DFT results

PW91 gives ordered FeCuIn0.5Al0.5 [P-6m2, No. 187] (pressure: 5 GPa) a DOS(EF) of 0.998 states/eV per atom, a spin polarization near the Fermi level of -64.94 % and a maximum spin magnetic moment on a single atom of 2.222 Bohr magnetons.
PBE predicts that GaSc3N [Pm-3m, No. 221] has a DOS(EF) of 0.454 states/eV per atom.
PW91 predicts that Ti6BSi2 [P-62m] has a DOS(EF) of 0.607 states/eV per atom.
MS2 gives CoNiGeSi [P21] (-1% biaxial strain in the (100) plane) a DOS(EF) of 0.459 states/eV per atom.
PBE predicts that CoRh [P-6m2, No. 187] has a DOS(EF) of 1.016 states/eV per atom, a mean Fermi velocity ⟨vF⟩ of 3.771 10⁵ m/s, a spin polarization near the Fermi level of -28.64 % and a maximum spin magnetic moment on a single atom of 1.959 Bohr magnetons.
PBEsol predicts that Hg3Sn [C2/m] (on the lattice of In3Sn) (remark: doubtful) has a DOS(EF) of 0.315 states/eV per atom and a mean Fermi velocity ⟨vF⟩ of 9.822 10⁵ m/s.
PBE predicts that an atomically thin sheet of ordered W0.5Mo0.5Te2 (uniaxial strain of -1% parallel to the shortest primitive vector) has a DOS(EF) of 0.215 states/eV per atom.
RPBE gives NbTa2N3 [P-62m, No. 189] (pressure: 8 GPa) a DOS(EF) of 0.118 states/eV per atom.
r2SCAN predicts that Ga2Ca [R-3m, No. 166] has a DOS(EF) of 0.540 states/eV per atom.
PBE predicts that δ-vanadium mononitride has a DOS(EF) of 0.894 states/eV per atom and a mean Fermi velocity ⟨vF⟩ of 4.306 10⁵ m/s.
PBE predicts that BaCaRuO4 [I4mm] has a DOS(EF) of 0.526 states/eV per atom, a spin polarization near the Fermi level of 21.63 % and a maximum spin magnetic moment on a single atom of 0.691 Bohr magnetons.
r2SCAN gives RuLaKO4 [I4mm, No. 107] a DOS(EF) of 0.564 states/eV per atom.
rev-vdW-DF2 gives GeSe (germanium monoselenide) [P63/mmc, No. 194] a DOS(EF) of 0.142 states/eV per atom and an energy relative to the rock-salt phase of 73.04 meV/atom.
r2SCAN gives Ga4Pt4YLa [P4mm, No. 99] (pressure: 12 GPa) (remark: doubtful) a DOS(EF) of 0.510 states/eV per atom.
r2SCAN gives TiWO4 [Cmmm, No. 65] (+2% biaxial strain in (010), no Poisson relaxation) a DOS(EF) of 0.672 states/eV per atom.
r2SCAN gives NbTaC [P3m1, No. 156] ((11-20) in-plane biaxial strain of +3%) a DOS(EF) of 0.216 states/eV per atom.